crystal	system	functional	remark	result
interstitial O in a W(001)/orthorhombic Hf0.5Zr0.5O2/W(001) stack	1.6 Å from the electrode's outer plane at interface 2, 7.5×10¹³ per cm²	DFT-r2SCAN	one site in one model; only its sign was checked against measurements	shift of the electron barrier (positive if the effective work function rises) 0.00 eV
vapor-phase ligand metathesis of PtF6 with AlCl3 giving PtClF5 and AlCl2F	-	CCSD(T)//ωB97X-D3(BJ)	not checked against measurements; strong spin-orbit coupling is left out	reaction enthalpy at 298 K -108.2 kJ/mol
RhO⁻ formation by electron attachment to gas-phase RhOBr with loss of a neutral bromine atom	-	r2SCAN-D4//ωB97X-D3(BJ)	not checked against measurements	thermochemical threshold energy at 0 K 1.49 eV
a free-standing (100) film of 6 cation layers cut from polar orthorhombic (Pca21) HfO2	polar axis c, with 1 H2O taken up on each face per 25 Å² cell	PBEsol on r2SCAN+rVV10 geometries	not checked against measurements; sensitive to the arrangement of H	magnitude of the difference between its faces' vacuum levels 0.00 eV